Computed values

When K8Bi2Se (Immm, orthorhombic) is calculated with r2SCAN+rVV10 (remark: without LO-TO splitting), the highest-frequency Γ mode without LO–TO splitting is 157 cm^-1.

We ran r2SCAN+rVV10 on lutetium oxyiodide (LuOI) (P4/nmm, tetragonal) and found that its average on-site harmonic force constant for lutetium is 211 N/m, its average on-site harmonic force constant for oxygen is 206 N/m and its average on-site harmonic force constant for iodine is 56 N/m.

We ran r2SCAN+rVV10 on BaSrAuSb (F-43m, cubic) and found that its highest phonon frequency ω_max is 138 cm^-1, its frequency of the highest longitudinal optical (LO) mode at the Γ point is 138 cm^-1, its average phonon frequency ⟨ω⟩ is 75 cm^-1, its Debye temperature θD from the average phonon frequency is 144 K, its largest gap in the phonon spectrum is 7 cm^-1 and its phonon zero-point energy EZP is 14.0 meV per atom.

When hole transport in Mg3WN4 (Pmn21, orthorhombic) is calculated with HSE06 + SOC, the thermopower S with 1e+18 carriers/cm³ at 600 K is 791 μV K⁻¹, the thermopower S with 1e+19 carriers/cm³ at 600 K is 593 μV K⁻¹, the thermopower S with 1e+20 carriers/cm³ at 600 K is 396 μV K⁻¹ and the thermopower S with 1e+21 carriers/cm³ at 600 K is 208 μV K⁻¹.

We ran r2SCAN + SOC on CB electrons in silicon carbide (SiC) (P3m1, trigonal) and found that its thermopower S with 1e+18 carriers/cm³ at 900 K is -621 μV K⁻¹, its thermopower S with 1e+19 carriers/cm³ at 900 K is -424 μV K⁻¹, its thermopower S with 1e+20 carriers/cm³ at 900 K is -231 μV K⁻¹ and its thermopower S with 1e+21 carriers/cm³ at 900 K is -68 μV K⁻¹.

We ran r2SCAN on AuScS2 (R-3m, rhombohedral) (for T = 600 K) and found that its frequency at 50% cumulative lattice thermal conductivity for 100 nm grains is 67 cm^-1 and its frequency at 90% cumulative lattice thermal conductivity for 100 nm grains is 201 cm^-1.

We ran r2SCAN+U on SrNiPuO6 (C2/c, monoclinic) and found that its highest phonon frequency ω_max is 697 cm^-1, its average phonon frequency ⟨ω⟩ is 328 cm^-1, its Debye temperature θD from the average phonon frequency is 630 K, its largest gap in the phonon spectrum is 7 cm^-1, its phonon zero-point energy EZP is 61.1 meV per atom and its specific heat cv at 298 K is 0.365 J g⁻¹ K⁻¹.

We ran r2SCAN on Ba2LaTaO6 (P21/c, monoclinic) and found that its mean atomic volume is 16.2 A^3/atom.

When holes in Sr3Ga2N4 (C2/c) is calculated with HSE06 + SOC, the maximum PF/τ at 300 K is 6.5 ×10¹⁰ W/(m K² s), the maximum PF/τ at 600 K is 16 ×10¹⁰ W/(m K² s) and the maximum PF/τ at 900 K is 26 ×10¹⁰ W/(m K² s).

When O 1s core electrons in 9R-barium ruthenate (R-3m, rhombohedral) (reference: IrO2, in space group 136) is calculated with r2SCAN, the electron binding energy with the valence band edge Ev taken as zero is 529.05 eV, the XPS binding energy shift is -0.95 eV, the initial-state shift is -1.21 eV and the screening contribution to the core-level shift is 0.26 eV.

We ran r2SCAN + SOC on Tl3VSe4 (I-43m, cubic) and found that its undoped conductivity σ divided by scattering time τ at 900 K is 0.00066 ×10¹⁸ per Ω m s.

When ZrCuGe (Pnma, orthorhombic) is calculated with r2SCAN, the total e–ph coupling constant is 0.28, the Σλ_ν/λ for the three lowest phonon branches (ν = 1–3) is 13 %, the critical temperature for superconductivity is 0.00 K, the superconducting critical temperature Tc (anisotropic calculation) is 0.00 K, the renormalized Sommerfeld coefficient γ0(1 + λep) is 3.7 mJ/(K² mol of formula units) and the electronic density of states N(EF) for both spin directions is 0.40 per eV per atom.

We ran r2SCAN+rVV10 on Mn2TiS6 (P-3m1, trigonal) and found that its mean atomic volume is 18.6 A^3/atom.

When Ba2CuWO6 (I4/mmm, tetragonal) (for T = 300 K) is calculated with r2SCAN, the frequency at 50% cumulative lattice thermal conductivity for 100 nm grains is 96 cm^-1 and the frequency at 90% cumulative lattice thermal conductivity for 100 nm grains is 339 cm^-1.

We ran r2SCAN on LaAlTeO6 (P-31c, trigonal) and found that its root-mean-square displacement of La along one axis at 298 K is 0.078 angstrom, its root-mean-square displacement of Al along one axis at 298 K is 0.068 angstrom, its root-mean-square displacement of Te along one axis at 298 K is 0.059 angstrom and its root-mean-square displacement of O along one axis at 298 K is 0.082 angstrom.

When Mg2Ga2Se5 (P-3m1, trigonal) is calculated with r2SCAN + SOC (remark: The undoped crystal's own electrons and holes change the coefficient by 10 μV/K or more up to 10¹⁸ per cm³ at 900 K, and the second set's often at heavier doping and lower temperature too. Those values hang on the gap, and on giving electrons and holes the same relaxation time. r2SCAN usually makes a gap too narrow. HSE06 gives these bands a gap of 1.24 eV), the undoped Seebeck coefficient at 600 K is -578 μV K⁻¹ and the undoped Seebeck coefficient at 900 K is -403 μV K⁻¹.

When hole transport in NaSrAs (P-62m, hexagonal) is calculated with HSE06 + SOC, the thermopower S with 1e+18 carriers/cm³ at 600 K is 559 μV K⁻¹, the thermopower S with 1e+19 carriers/cm³ at 600 K is 364 μV K⁻¹, the thermopower S with 1e+20 carriers/cm³ at 600 K is 193 μV K⁻¹ and the thermopower S with 1e+21 carriers/cm³ at 600 K is 111 μV K⁻¹.

We ran HSE06 + SOC on hole transport in LiLa2VO6 (P-1, triclinic) and found that its thermopower S with 1e+18 carriers/cm³ at 300 K is 715 μV K⁻¹, its thermopower S with 1e+19 carriers/cm³ at 300 K is 517 μV K⁻¹, its thermopower S with 1e+20 carriers/cm³ at 300 K is 321 μV K⁻¹ and its thermopower S with 1e+21 carriers/cm³ at 300 K is 143 μV K⁻¹.

We ran r2SCAN on Sr2Pt3O8 (R-3m, rhombohedral) (for T = 300 K) and found that its lattice component of thermal conductivity (κl) is 21 W/(m·K), its κL (isotopically pure) is 21 W/(m·K), its phonon thermal conductivity κph in grains of size 100 nm is 10 W/(m·K), its lattice thermal diffusivity (D_lat) is 9.7 mm²/s, its heat capacity at constant volume (Cv) is 2.19 MJ/(m³ K) and its heat-capacity-weighted anharmonic phonon linewidth as a percentage of frequency is 0.69.

We ran r2SCAN+rVV10 and r2SCAN on BaV2O2F8 (P-1, triclinic) and found that its electron Fröhlich parameter αe is 13.4, its Frohlich coupling strength for holes is 13.1 and its effective longitudinal optical phonon frequency is 38 meV.

When barium tritelluride (BaTe3) (P-421m, tetragonal) is calculated with r2SCAN and r2SCAN+rVV10, the high-frequency relative permittivity is 11.3, the ionic dielectric constant is 10.1, the RI is 3.35, the optical birefringence is 0.303, the sub-gap reflectivity R is 0.292 and the electronic dipole polarizability is 25.9 Å³ per formula unit.

When MoRu3 (Pmm2, orthorhombic) is calculated with r2SCAN, the root-mean-square displacement of Mo along one axis at 0 K is 0.033 angstrom and the root-mean-square displacement of Ru along one axis at 0 K is 0.031 angstrom.

When CB electrons in HgZnO2 (R-3m, rhombohedral) is calculated with r2SCAN + SOC (remark: The undoped crystal's own electrons and holes change the coefficient by 10 μV/K or more up to 10¹⁸ per cm³ at 900 K, and the second set's often at heavier doping and lower temperature too. Those values hang on the gap, and on giving electrons and holes the same relaxation time. r2SCAN usually makes a gap too narrow. HSE06 gives these bands a gap of 2.28 eV), the maximum PF/τ at 300 K is 8.8 ×10¹⁰ W/(m K² s), the maximum PF/τ at 600 K is 30 ×10¹⁰ W/(m K² s) and the maximum PF/τ at 900 K is 59 ×10¹⁰ W/(m K² s).

When hole transport in SrMg2O3 (Immm, orthorhombic) is calculated with r2SCAN + SOC, the thermopower S with 1e+18 carriers/cm³ at 900 K is 748 μV K⁻¹, the thermopower S with 1e+19 carriers/cm³ at 900 K is 551 μV K⁻¹, the thermopower S with 1e+20 carriers/cm³ at 900 K is 358 μV K⁻¹ and the thermopower S with 1e+21 carriers/cm³ at 900 K is 205 μV K⁻¹.